{"compound": "amorphous silicon barium aluminum oxynitride (Ba/(Si+Ba+Al) = 0.33, Al/(Si+Ba+Al) = 0.1, N/(N+O) = 0.16)", "method": "r2SCAN+rVV10", "remark": "a learned potential made the glass", "mean Born effective charge (BEC) on aluminum atoms [e]": 2.58, "mean Born effective charge (BEC) on barium atoms [e]": 2.63, "mean Born effective charge (BEC) on nitrogen atoms [e]": -2.17, "mean Born effective charge (BEC) on oxygen atoms [e]": -1.85, "mean Born effective charge (BEC) on silicon atoms [e]": 3.05}
{"compound": "amorphous Te0.44Si0.4Ge0.16", "method": "r2SCAN with HSE06's shift", "remark": "a learned potential made the glass; this method failed a lab check: Tauc gap, between like materials", "calculated optical band gap (Tauc) [eV]": 0.694}